fluorinated monoclinic HfO$_2$($\bar{1}$11) surface at a F coverage of 18.3 nm⁻², ligand transfer F* + HBr → Br* + HF, which hands Br to a top Hf atom (originally bonded to 5 F and 3 O), 1.31 nm² supercell by r2SCAN+rVV10 (remark: the starting site has a lower form; the surface is metastable, as it has a lower form) → zero-point energy correction to the pre-reaction adsorption energy 0.05 eV